{"compound": "Zn-doped Σ17(410)[001] symmetric tilt grain boundary in fcc Cu", "system": "area per solute atom of 0.79 nm²", "method": "RPBE", "remark": "only its sign in r2SCAN was checked against measurements", "Rice-Wang change in the work of separation per solute atom (negative if embrittling) (solute at its most stable site on either fracture surface) [eV]": -0.10}
{"compound": "H at a Σ = 19 (116)[1-10] symmetric tilt GB in body-centred cubic Mo", "system": "area per solute atom of 0.61 nm²", "method": "r2SCAN meta-GGA", "remark": "only its sign was checked against measurements", "Rice-Wang change in the work of separation per solute atom (negative if embrittling) (solute left where the cleavage finds it) [eV]": -0.29, "change in the work of separation per area (solute left where the cleavage finds it) [J/m²]": -0.08}
{"compound": "sulfur atom replacing nickel at the Σ3 [1-10](112) symmetric tilt grain boundary in NiAl of CsCl type", "system": "area per solute atom of 0.80 nm²", "method": "DFT (PBEsol)", "remark": "not checked against measurements", "Rice-Wang change in the work of separation per solute atom (negative if embrittling) (solute at its most stable site on either fracture surface) [eV]": -2.98}
{"compound": "Sn solute at the (10-12)[1-210] symmetrical tilt grain boundary in hcp Ru", "system": "area per solute atom of 0.69 nm²", "method": "DFT (PBEsol)", "remark": "only its sign in r2SCAN was checked against measurements", "Rice-Wang change in the work of separation per solute atom (negative if embrittling) (solute at its most stable site on either fracture surface) [eV]": -2.47}